First-principles data

[HSE06 ΔSCF on r²SCAN+rVV10 geometries] bare bixbyite In2O3(111), surface In atom (bonded to 4 O, and to F of the adsorbate; 0.8 Å below the adsorbate-free surface's top heavy atom; one of 2 alike) beside reacted NF3 (split into NO (with O from the slab, on O) and 3 × F (on In)), coverage 0.56 per nm² (remark: its lab check passed, but had no case like this; other products may be lower): indium 3d5/2 core-electron binding energy shift (ΔCEBE) from the same level in the substrate = 0.38 eV